According to r²SCAN+rVV10, Zr2BCl2 (P-3m1) has a ρ$_{calc}$ of 4.56 g cm⁻³, an E$_{coh}$ of 5.84 eV per atom and a density of states at the Fermi energy of 0.224 per eV per atom.

According to PBE+U, CrAsO$_{4}$ (P2$_{1}$/c) has a ρ$_{calc}$ of 5.32 g cm⁻³.

At the r²SCAN level, Sr$_{3}$Os$_{2}$Tc$_{2}$O$_{12}$ (Pm) shows a ρ$_{calc}$ of 7.19 g cm⁻³, an energy relative to competing phases of 37 meV/atom and an E$_{coh}$ of 5.63 eV per atom.

At the r²SCAN level, ThPO3F3 (Pc) shows a ρ$_{calc}$ of 4.97 g cm⁻³, an energy relative to competing phases of 59 meV/atom and an E$_{coh}$ of 5.99 eV per atom.

According to PBE, beta-NaMnO$_{2}$ has a ρ$_{calc}$ of 4.09 g cm⁻³, an energy relative to competing phases of -54 meV/atom and an E$_{coh}$ of 4.53 eV per atom. Measurements on it find a density of 4.2 g/cm³ (β).

At the r²SCAN+rVV10 level, Bi25O24Cl27 (Cmmm) (no spin) shows a ρ$_{calc}$ of 7.15 g cm⁻³ and an E$_{coh}$ of 3.67 eV per atom.

According to r²SCAN, Zr$_{4}$NiP (P4/mcc) has a ρ$_{calc}$ of 6.78 g cm⁻³, an energy relative to competing phases of 84 meV/atom, an E$_{coh}$ of 5.83 eV per atom and a density of states at the Fermi energy of 0.84 per eV per atom.

At the r²SCAN+rVV10 level, RbNbMoO$_{4}$ (Pm) (without spin polarization) shows a ρ$_{calc}$ of 5.56 g cm⁻³ and an E$_{coh}$ of 5.96 eV per atom.

At the r²SCAN+rVV10 level, Ni5I2O12 (P1) shows a ρ$_{calc}$ of 6.13 g cm⁻³, an energy relative to competing phases of 72 meV/atom and an E$_{coh}$ of 4.04 eV per atom.

At the r²SCAN level, Li$_{3}$ScF$_{6}$ (C2) shows a ρ$_{calc}$ of 2.68 g cm⁻³, an energy relative to competing phases of 61 meV/atom and an E$_{coh}$ of 4.95 eV per atom.

According to r²SCAN, CoMn(CN)$_{3}$ (P-1) has a ρ$_{calc}$ of 3.02 g cm⁻³, an energy relative to competing phases of 301 meV/atom, an E$_{coh}$ of 5.50 eV per atom and a density of states at the Fermi energy of 0.07 per eV per atom.

According to r²SCAN, Cu3AsSe4 (I-42m) has a ρ$_{calc}$ of 5.64 g cm⁻³, an energy relative to competing phases of -17 meV/atom, an E$_{coh}$ of 3.28 eV per atom and a density of states at the Fermi energy of 0.24 per eV per atom. Experiment gives it a density of 5.74 g/cm³ (298 K, pycnometric).